DFT results

Formula, Symmetry, System, measured, Theory, Calculated electronic band gap [eV]
tetragonal Zn2CuAg, I-4m2, "(100) face, t_film = 3.7 Å", -, HSE06, 0.00
monoclinic Rh2CrTe4, C2/m, "(001) face, t_film = 5.9 Å", -, HSE06, 0.00
tetragonal Pd2SrSb2, P4/nmm, "(100) face, t_film = 13.9 Å", "bulk Pd2SrSb2 (CaBe2Ge2 type, P4/nmm): band gap = 0 eV (a metal, no gap)", HSEsol, 0.00
Ti3ZnN, P63/mmc, -, -, HSE06, 0.00